{"formula": "4H-SiC", "sg": "P63mc", "case": "B on Si's site, 4H polytype, charge 0, spin 1/2, on the hexagonal site of Si, about Cs symmetry, nucleus: B with 3 C at 1.65 to 1.66 Å, part of the defect, 2.41 Å from the atom with the most spin", "xc": "r²SCAN on HSE06 geometries", "nuclear quadrupole coupling constant of ¹¹B [MHz]": 3.70, "integrated spin magnetization in the atom's Voronoi volume [electrons]": 0.017}
{"formula": "h-BN", "sg": "P6₃/mmc", "case": "N vacancy defect paired with a H interstitial, at the measured lattice, charge -1, spin 1/2, about Cs symmetry, nucleus: B with 1 H at 1.17 Å and 2 N at 1.43 Å, 2.64 Å from the atom with the most spin", "xc": "HSE06", "nuclear quadrupole coupling constant of ¹¹B [MHz]": 4.79, "ηQ": 0.22, "integrated spin magnetization in the atom's Voronoi volume [electrons]": 0.026, "spin-up minus spin-down s occupation in the atom's PAW sphere [electrons]": 0.005, "p-projected spin magnetization within the atom's PAW sphere [electrons]": 0.015}